compound, symmetry, case, theory, remark, ionization energy [eV]
uranium difluoride dioxide, -, 2D form, HISS, -, 11.3
WMo2Se4Te2, -, "S substituting for Se (site 2 of 4) in a sheet, 1 in 12", MS0, doubtful, 5.5
ZrNiGe half-Heusler(1 1 0) surface, -, 4.1 Å slab, HSEsol+SOC, -, 4.1
lutetium lithium fluoride(1 0 1) surface, No. 88, 9.2 Å slab, r²SCAN+SOC, -, 7.8
AuPS2, -, "neutral phosphorus monovacancy (V_P) in a sheet, 32-atom host supercell", GGA-PBEsol, doubtful, 5.3
RhGaSe3, No. 11, "2D form, 3-layer", sX-LDA, -, 6.1
NbSe2I2, -, 2D form, SCAN+rVV10, -, 5.5
NaN3, R-3m, "(10-10) surface, 8.4 Å film", rev-vdW-DF2, -, 4.2